Calculated properties

PBEsol gives Cu at the Σ13(431)[1̄11] symmetric tilt GB in bcc Mo (segregant areal density 0.99 nm^-2) (remark: the same calculation in r2SCAN missed its lab check) a ΔE_seg of the lowest-energy segregation site vs. the most stable bulk Mo site (negative = favourable) of -0.68 eV.